| crystal | system | theory | remark | result |
|---|---|---|---|---|
| amorphous In-Zn oxide (In:Zn = 1:2) | Zn atom (bonded to 5 O at 1.94 to 2.15 Å), defect-free, quenched sample 7 | r2SCAN | such values missed their lab check; a learned potential made the glass | quadrupole coupling C_Q of ⁶⁷Zn -8.7 MHz; field-gradient asymmetry η 0.71 |
| amorphous In-Zn oxide (In:Zn = 2:1) | Zn atom (bonded to 3 O; 3.83 Å from the defect) at an O vacancy (charge 0; the missing O was bonded to 3 In; nearest metals In at 1.6 Å, In at 2.0 Å, In at 2.1 Å, Zn at 3.6 Å and Zn at 3.6 Å) | HSE06 on r2SCAN geometries | such values missed their lab check; a learned potential made the glass | quadrupole coupling C_Q of ⁶⁷Zn 47.6 MHz |
| amorphous 3:2:1 indium-gallium-zinc oxide | Zn atom (bonded to 4 O at 1.95 to 1.97 Å), undefected host, quenched structure no. 3 | r2SCAN | such values missed their lab check; a learned potential made the glass; the sign means little, as η is near 1 | quadrupole coupling C_Q of ⁶⁷Zn 9.7 MHz; field-gradient asymmetry η 1 |
| amorphous Ga-Zn oxide (Ga:Zn = 1:2) | Zn atom (neighbours O at 1.93, 1.95, 1.97 and 2.06 Å; nearest metal Zn at 2.98 Å; 2.24 Å from the defect) at an O vacancy (charge +2; the missing O was bonded to 1 Ga and 3 Zn; nearest metals Ga at 1.8 Å, Zn at 2.2 Å, Zn at 2.3 Å, Zn at 2.3 Å and Zn at 3.1 Å) | HSE06 on r2SCAN geometries | such values missed their lab check; a learned potential made the glass; the sign means little, as η is near 1 | quadrupole coupling C_Q of ⁶⁷Zn 8.3 MHz; field-gradient asymmetry η 0.95 |
| amorphous Ga-Zn oxide (Ga:Zn = 1:5) | Zn atom (bonded to 4 O; 3.05 Å from the defect) at an O vacancy holding two H (charge +2; as one H on metal and a hydroxyl; the missing O was bonded to 1 Ga and 3 Zn; nearest metals Ga at 1.7 Å, Zn at 2.1 Å, Zn at 2.1 Å, Zn at 2.3 Å and Zn at 3.4 Å) | LAK on r2SCAN geometries | such values missed their lab check; a learned potential made the glass | quadrupole coupling C_Q of ⁶⁷Zn 25.2 MHz |
| amorphous indium-zinc oxide (1:5 In:Zn) | Zn atom (bonded to 4 O; 3.99 Å from the defect) at an O vacancy (charge 0; the missing O was bonded to 4 Zn; nearest metals Zn at 1.6 Å, Zn at 1.7 Å, Zn at 1.8 Å, Zn at 2.0 Å and Zn at 3.4 Å) | r2SCAN | such values missed their lab check; a learned potential made the glass | quadrupole coupling C_Q of ⁶⁷Zn -22.1 MHz; field-gradient asymmetry η 0.22 |
| amorphous indium-zinc oxide (1:3 In:Zn) | Zn atom (bonded to 4 O; 3.13 Å from the defect) at interstitial H (charge -1; as H on metal; nearest metals Zn at 1.5 Å, Zn at 1.8 Å, Zn at 2.1 Å, Zn at 2.7 Å and Zn at 3.1 Å) | LAK on r2SCAN geometries | such values missed their lab check; a learned potential made the glass; usually not the lowest form at this charge | quadrupole coupling C_Q of ⁶⁷Zn -15.3 MHz |
| amorphous 1:3:6 indium-gallium-zinc oxide | Zn atom (bonded to 4 O at 1.90 to 2.15 Å), undefected host, quenched structure no. 5 | HSE06 on r2SCAN geometries | such values missed their lab check; a learned potential made the glass | quadrupole coupling C_Q of ⁶⁷Zn 27.2 MHz |
| amorphous gallium-zinc oxide (1:1 Ga:Zn) | Zn atom (bonded to 5 O; to 4 O without the defect; 3.72 Å from the defect) at an O vacancy (charge +2; the missing O was bonded to 2 Ga and 1 Zn; nearest metals Zn at 2.1 Å, Ga at 2.1 Å, Ga at 2.5 Å, Ga at 3.1 Å and Ga at 3.7 Å) | LAK on r2SCAN geometries | such values missed their lab check; a learned potential made the glass; includes a lasting rearrangement of the glass | quadrupole coupling C_Q of ⁶⁷Zn 18.9 MHz |
| amorphous 1:1:4 indium-gallium-zinc oxide | Zn atom (bonded to 4 O; 3.47 Å from the defect) at an O vacancy with one H 4.2 Å away (charge -1; as H on metal; the missing O was bonded to 1 In and 3 Zn; the metals nearest to the vacant site are Ga at 1.5 Å, In at 1.8 Å, Zn at 2.5 Å, Zn at 2.6 Å and Zn at 3.3 Å) | r2SCAN | such values missed their lab check; a learned potential made the glass; metals trap two of the electrons, and in HSE06 such forms are almost never as stable as charge +1; the sign means little, as η is near 1 | quadrupole coupling C_Q of ⁶⁷Zn 17.1 MHz; field-gradient asymmetry η 0.92 |
| amorphous indium-zinc oxide (1:1 In:Zn) | Zn atom (bonded to 4 O at 1.91 to 2.25 Å), undefected host, quenched structure no. 5 | HSE06 on r2SCAN geometries | such values missed their lab check; a learned potential made the glass | quadrupole coupling C_Q of ⁶⁷Zn 37.2 MHz |
| a-InGaZnO4 at a low density of 5.53 g/cm³ | Zn atom (neighbours O at 1.87, 1.94, 2.09 and 2.10 Å; nearest metal Zn at 2.85 Å; 2.52 Å from the defect) at interstitial H (charge +1; as a hydroxyl; nearest metals Ga at 2.3 Å, Zn at 2.4 Å, Zn at 2.5 Å, Zn at 2.5 Å and Ga at 2.9 Å) | LAK on r2SCAN geometries | such values missed their lab check; a learned potential made the glass | quadrupole coupling C_Q of ⁶⁷Zn -35.8 MHz; field-gradient asymmetry η 0.41 |